With r2SCAN+rVV10, we obtain for InGaSn<sub>2</sub>S<sub>5</sub> (Cmc2<sub>1</sub>, orthorhombic) a Ga–S nearest-neighbor distance of 2.24 Å, an In–S nearest-neighbor distance of 2.59 Å and a Sn–S nearest-neighbor distance of 2.65 Å.

Calculations on RbCuPdSe<sub>5</sub> (P2<sub>1</sub>/m, monoclinic) with r2SCAN meta-GGA yield a shortest Se–Se distance of 2.35 Å, a Cu–Se nearest-neighbor distance of 2.36 Å, a Pd–Se nearest-neighbor distance of 2.48 Å and a Rb–Se nearest-neighbor distance of 3.47 Å.

Calculations on NiHf<sub>8</sub>Te<sub>6</sub> (Pmmn, orthorhombic) with r2SCAN meta-GGA yield a Ni–Hf nearest-neighbor distance of 2.62 Å and a Hf–Te nearest-neighbor distance of 2.85 Å.

With r2SCAN+rVV10, we obtain for Cs<sub>2</sub>KSnBr<sub>6</sub> (I4/m, tetragonal) a Sn–Br nearest-neighbor distance of 2.75 Å, a K–Br nearest-neighbor distance of 3.11 Å and a Cs–Br nearest-neighbor distance of 3.66 Å.

Calculations on Na<sub>3</sub>ScCr<sub>2</sub>S<sub>6</sub> (C2/m, monoclinic) with r2SCAN meta-GGA yield a Cr–S nearest-neighbor distance of 2.45 Å, a Sc–S nearest-neighbor distance of 2.57 Å and a Na–S nearest-neighbor distance of 2.77 Å.

Calculations on Sr2In5Ga3 (P-4m2) with r2SCAN meta-GGA yield an In–Ga nearest-neighbor distance of 2.64 Å, a shortest Ga–Ga distance of 2.75 Å, a shortest In–In distance of 2.95 Å and a Sr–In nearest-neighbor distance of 3.58 Å.

With r2SCAN+U+rVV10, we obtain for FeF<sub>3</sub> (C2/m, monoclinic) a Fe–F nearest-neighbor distance of 1.94 Å.

With r2SCAN+rVV10, we obtain for CsBiCdI6 (P312) a Cd–I nearest-neighbor distance of 2.99 Å, a Bi–I nearest-neighbor distance of 3.08 Å and a Cs–I nearest-neighbor distance of 3.77 Å.

With r2SCAN meta-GGA, we obtain for Ag<sub>2</sub>BiF<sub>6</sub> (Pmn2<sub>1</sub>, orthorhombic) an Ag–F nearest-neighbor distance of 2.22 Å and a Bi–F nearest-neighbor distance of 2.26 Å.

With r2SCAN+rVV10, we obtain for Ba<sub>2</sub>PdBi<sub>2</sub> (C2/m, monoclinic) a Pd–Bi nearest-neighbor distance of 2.85 Å and a Ba–Bi nearest-neighbor distance of 3.48 Å.

Calculations on SrI<sub>2</sub> (Pnma, orthorhombic) with r2SCAN+rVV10 yield a Sr–I nearest-neighbor distance of 3.30 Å.

With r2SCAN+rVV10, we obtain for CsGd<sub>2</sub>CuSe<sub>3</sub>S (Cmcm, orthorhombic) a Cu–S nearest-neighbor distance of 2.35 Å, a Cu–Se nearest-neighbor distance of 2.45 Å, a Gd–S nearest-neighbor distance of 2.73 Å, a Gd–Se nearest-neighbor distance of 2.84 Å and a Cs–S nearest-neighbor distance of 3.37 Å.